DFT results

According to r²SCAN-D4//ωB97X-D3(BJ), the gas-phase dissociative ionization e⁻ + Mo(NtBu)2(OH) → Mo(NtBu)(OH)⁺ + NtBu + 2 e⁻ (remark: not checked against measurements) has a thermochemical threshold at 0 K of 11.35 eV.
At the r²SCAN-D4//ωB97X-D3(BJ) level, the gas-phase dissociative ionization e⁻ + SnMe3F → SnMe3 + F⁺ + 2 e⁻ (remark: not checked against measurements) shows a thermochemical threshold at 0 K of 22.81 eV.
According to B2GP-PLYP-D3(BJ)//ωB97X-D3(BJ), the gas-phase dissociative electron attachment e⁻ + InI3 → InI2⁻ + I (remark: not checked against measurements) has a thermochemical threshold at 0 K of -0.70 eV.
At the ωB97M-V//ωB97X-D3(BJ) level, the gas-phase dissociative ionization e⁻ + SiH3(NHMe) → SiH2(NHMe) + H⁺ + 2 e⁻ (remark: not checked against measurements) shows a thermochemical threshold at 0 K of 17.29 eV.
At the PBE0-D3(BJ)//ωB97X-D3(BJ) level, the gas-phase dissociative ionization e⁻ + TeH(tBu) → Te(tBu)⁺ + H + 2 e⁻ (remark: not checked against measurements) shows a thermochemical threshold at 0 K of 10.55 eV.
According to B2GP-PLYP-D3(BJ)//ωB97X-D3(BJ), the gas-phase dissociative ionization e⁻ + Mn(EtCp)2 → Mn(EtCp)⁺ + EtCp + 2 e⁻ (remark: not checked against measurements; a ground state's spin is unsure) has a thermochemical threshold at 0 K of 9.46 eV.
At the PBE0-D3(BJ)//ωB97X-D3(BJ) level, ion-pair production in the gas phase (e + CHBr3 → CHBr2⁺ + Br⁻ + e) (remark: not checked against measurements) shows a thermochemical threshold at 0 K of 7.34 eV.
At the ωB97M-V//ωB97X-D3(BJ) level, the gas-phase dissociative electron attachment e⁻ + pyrazine → C4H3N2⁻ (SMILES [c]1cnccn1) + H (remark: not checked against measurements) shows a thermochemical threshold at 0 K of 3.36 eV.
According to PBE0-D3(BJ)//ωB97X-D3(BJ), the gas-phase dissociative ionization e⁻ + CrF2 → CrF + F⁺ + 2 e⁻ (remark: not checked against measurements) has a thermochemical threshold at 0 K of 22.40 eV.
At the PBE0-D3(BJ)//ωB97X-D3(BJ) level, the gas-phase dissociative ionization e⁻ + SiMeCl3 → SiCl3 + CH3⁺ + 2 e⁻ (remark: not checked against measurements) shows a thermochemical threshold at 0 K of 13.85 eV.
According to B2GP-PLYP-D3(BJ)//ωB97X-D3(BJ), TiCl4⁻ formation through loss of neutral H2O in DEA to gaseous TiCl4(OH2) (remark: not checked against measurements) has a thermochemical threshold at 0 K of -2.35 eV.
According to ωB97M-V//ωB97X-D3(BJ), the dissociation of an isolated C2HCl3 molecule into CCl2CH and Cl⁻ upon capture of a free electron (parent molecule: trichloroethylene) (remark: not checked against measurements) has a thermochemical threshold at 0 K of 0.48 eV.
According to r²SCAN-D4//ωB97X-D3(BJ), ion-pair production in the gas phase (e + OsF6 → OsF5⁺ + F⁻ + e) (remark: not checked against measurements) has a thermochemical threshold at 0 K of 11.40 eV.
According to CCSD(T)//ωB97X-D3(BJ), the gas-phase electron–TiCl3(OSiH3) collision process yielding the TiCl2(OSiH3)⁺ fragment ion, a neutral Cl atom and 2 free electrons (remark: not checked against measurements; some of this molecule's thresholds have a large triples correction) has a thermochemical threshold at 0 K of 12.29 eV.
According to PBE0-D3(BJ)//ωB97X-D3(BJ), the gas-phase electron–Ti(O)H collision process yielding the TiO⁺ fragment ion, a neutral H atom and 2 free electrons (remark: not checked against measurements) has a thermochemical threshold at 0 K of 9.34 eV.
At the PBE0-D3(BJ)//ωB97X-D3(BJ) level, the gas-phase dissociative ionization e⁻ + RuS2 → RuS + S⁺ + 2 e⁻ (remark: not checked against measurements; a ground state's spin is unsure) shows a thermochemical threshold at 0 K of 13.94 eV.
At the B2GP-PLYP-D3(BJ)//ωB97X-D3(BJ) level, the gas-phase dissociative ionization e⁻ + PMe2Ph → PMePh + CH3⁺ + 2 e⁻ (remark: not checked against measurements) shows a thermochemical threshold at 0 K of 12.72 eV.
At the r²SCAN-D4//ωB97X-D3(BJ) level, the gas-phase dissociative electron attachment e⁻ + HfI(NMe2)3 → Hf(NMe2)3 + I⁻ (remark: not checked against measurements) shows a thermochemical threshold at 0 K of 1.23 eV.
At the B2GP-PLYP-D3(BJ)//ωB97X-D3(BJ) level, the gas-phase dissociative ionization e⁻ + SiF(OMe)2 → Si(OMe)2 + F⁺ + 2 e⁻ (remark: not checked against measurements) shows a thermochemical threshold at 0 K of 21.90 eV.
At the CCSD(T)//ωB97X-D3(BJ) level, the gas-phase dissociative electron attachment e⁻ + MgI(OH) → MgI + OH⁻ (remark: not checked against measurements) shows a thermochemical threshold at 0 K of 2.91 eV.
At the ωB97M-V//ωB97X-D3(BJ) level, the gas-phase dissociative electron attachment e⁻ + GaMe(NH2)2 → Ga(NH2)2 + CH3⁻ (remark: not checked against measurements) shows a thermochemical threshold at 0 K of 3.32 eV.
At the B2GP-PLYP-D3(BJ)//ωB97X-D3(BJ) level, the gas-phase reaction e + CH3CF2 → CH3CF + F⁺ + 2e (parent molecule: 1,1-difluoroethyl radical) (remark: not checked against measurements) shows a thermochemical threshold at 0 K of 22.07 eV.
According to ωB97M-V//ωB97X-D3(BJ), Mo(CO)2⁻ formation through loss of neutral CO in DEA to gaseous Mo(CO)3 (remark: not checked against measurements) has a thermochemical threshold at 0 K of 1.28 eV.
According to ωB97M-V//ωB97X-D3(BJ), the gas-phase ion-pair formation e⁻ + GeCl2(NMe3) → GeCl2⁻ + NMe3⁺ + e⁻ (remark: not checked against measurements) has a thermochemical threshold at 0 K of 7.45 eV.
At the ωB97M-V//ωB97X-D3(BJ) level, the gas-phase ion-pair formation e⁻ + CdF → Cd⁺ + F⁻ + e⁻ (remark: not checked against measurements) shows a thermochemical threshold at 0 K of 8.05 eV.
At the r²SCAN-D4//ωB97X-D3(BJ) level, neutral loss of CH2 on electron ionization of gaseous CH2CHO (products: HCO⁺ + CH2 + 2 e⁻) (parent molecule: vinoxy radical) (remark: not checked against measurements) shows a thermochemical threshold at 0 K of 12.58 eV.
According to r²SCAN-D4//ωB97X-D3(BJ), the gas-phase reaction e + ZrF4(AsH3) → ZrF3(AsH3) + F⁺ + 2e (remark: not checked against measurements) has a thermochemical threshold at 0 K of 24.21 eV.
At the ωB97M-V//ωB97X-D3(BJ) level, the gas-phase dissociative electron attachment e⁻ + InF3(NCMe) → InF2(NCMe) + F⁻ (NCMe: acetonitrile) (remark: not checked against measurements) shows a thermochemical threshold at 0 K of 1.45 eV.
At the r²SCAN-D4//ωB97X-D3(BJ) level, the gas-phase ion-pair formation e⁻ + SiH2MeCl → SiHMeCl⁺ + H⁻ + e⁻ (remark: not checked against measurements) shows a thermochemical threshold at 0 K of 10.41 eV.
At the r²SCAN-D4//ωB97X-D3(BJ) level, gas-phase negative ion formation via e⁻ + CClBrI2 → CClBrI⁻ + I (remark: not checked against measurements) shows a thermochemical threshold at 0 K of -0.83 eV.
According to ωB97M-V//ωB97X-D3(BJ), the gas-phase dissociative electron attachment e⁻ + AlMe(OiPr) → AlMe + OiPr⁻ (remark: not checked against measurements) has a thermochemical threshold at 0 K of 1.54 eV.
At the B2GP-PLYP-D3(BJ)//ωB97X-D3(BJ) level, the gas-phase electron-impact dissociative ionization W(CO)(N2) + e⁻ → CO⁺ + W(N2) + 2e⁻ (remark: not checked against measurements; includes a large, rough spin-orbit shift; a ground state's spin is unsure) shows a thermochemical threshold at 0 K of 15.41 eV.